DFT results

1. CaYAuGe (No. 216): optB88-vdW density of states N(E) averaged over approximately E_F ± 0.4 eV 0.349 states/eV per atom
2. CoNi₂ (No. 15): GAM (remark: doubtful: it includes the strain energy of another functional's geometry) heat of formation 0.00 eV/atom
3. SrPtPoO₆ (No. 149): DFT-PBEsol (remark: doubtful) theoretical largest eigenvalue gap in the neighborhood of the Fermi level 0.982 eV
4. Ti₃Rh₂Pd(1 1 0) (No. 123), t_film = 8.2 Å: rMS-RPBEl (remark: doubtful: it includes the strain energy of another functional's geometry) surface energy γ 1.86 J/m^2
5. SnGe2Si5 (P-42m), Ga substituting for Sn, 1 in 4: AM05 theoretical energy of the lowest unoccupied state relative to the highest occupied state 0.000 eV
6. SrPtGa₆ (No. 123), neutral gallium-site vacancy (9-fold site), 32-atom supercell, elemental reference states: DFT-PBEsol formation enthalpy 1.41 eV
7. Ag4Sc4CdIn3Al4 (Immm): DFT (r2SCAN) calculated density 6.326 g/cm³, average nearest-neighbor distance 2.988 Å, unit cell dimension a 8.465 Å, cell length b 8.503 Å, lattice constant c 8.578 Å, mean In–neighbor distance (12 nearest neighbors) 3.015 Å
8. TiW₂NbO₈ (No. 35): hybrid DFT (HSE06) (remark: doubtful: it includes the strain energy of another functional's geometry) heat of formation -2.32 eV/atom
9. CaMn4Ge6 (I-42m), (001) surface, 13.1 Å film: HSEsol (remark: doubtful) vacuum work function 5.12 eV
10. Sn₂O₃, phosphorus-for-tin substitution (6-fold site) in a sheet, substituted fraction x = 1/12: DFT (r2SCAN) unit cell dimension a 3.128 Å, cell length b 14.67 Å, height difference Δz between the highest and lowest atoms 5.121 Å, mean distance between the dopant and its 6 nearest neighbours 1.762 Å, ΔA_atom/A_atom -4.639 %
11. FrAgS(1 0 0) (No. 63), t_film = 10.7 Å: HSE12 electron affinity 1.93 eV
12. KNa2P (Fm-3m), (110) surface, 7.6 Å film: HSE12s (remark: doubtful: it includes the strain energy of another functional's geometry) surface energy γ 0.46 J/m^2
13. HfNbC (No. 8): hybrid DFT (HSE06) (remark: doubtful: the cell and its end members may not have kept one structure) ΔH_mix relative to Nb₂C (P-3m1) and Hf₂C (P-3m1) 29.4 meV atom⁻¹
14. TaAlSi(0001) (No. 153), t_film = 11.2 Å: DFT (r2SCAN) density of states N(E) averaged over approximately E_F ± 0.2 eV 0.459 states/eV per atom
15. BaSi₄O₉ (No. 188), cadmium-for-silicon substitution (6-fold site), substituted fraction x = 1/8: r²SCAN+rVV10 total spin moment m_s of the cell 2 Bohr magnetons, max. atomic spin moment m_s 0.241 Bohr magnetons
16. TiNbMnRu(1 1 0) (No. 216), t_film = 8.6 Å: hybrid DFT (HSE06) (remark: doubtful: a missing or small moment may come from starting with too little spin, or none) density of states N(E) averaged over approximately E_F ± 0.2 eV 0.367 states/eV per atom
17. Pd2Si5GeP4 (P1): hybrid DFT (HSE06) theoretical E_g 0.35 eV
18. CsNa2P (Pmmn), Rb substituting for Cs, 1 in 8: DFT (r2SCAN) unit cell dimension a 4.969 Å, cell length b 6.950 Å, lattice constant c 7.350 Å, mean distance between the dopant and its 16 nearest neighbours 4.037 Å, change in cell volume per atom -0.727 %
19. Si2Te3, neutral Si vacancy (4-fold site) in a sheet, 30-atom cell, Si-rich: hybrid DFT (HSE06) (remark: doubtful: it includes the strain energy of another functional's geometry) formation enthalpy 0.44 eV
20. Au₃Ag₂In (No. 10): DFT (r2SCAN) shortest interatomic distance 2.853 Å
21. Ca2AgZn3Sn4 (C222), Ga substituting for Sn (site 2 of 3), 1 in 12: r²SCAN+SOC density of states N(E) averaged over approximately E_F ± 0.4 eV 0.251 states/eV per atom
22. MnPdAl₂(1 1 0) (No. 123), t_film = 8.0 Å: DFT-PBEsol vacuum work function 4.81 eV
23. RuPt₅Pd₄(1 1 0) (No. 123), t_film = 7.7 Å: DFT (r2SCAN) average nearest-neighbor distance 2.678 Å, film thickness (nucleus to nucleus) 5.924 Å, shortest interatomic distance 2.575 Å
24. BaAg₂VSeS₃ (No. 1): DFT-PBEsol heat of formation -0.84 eV/atom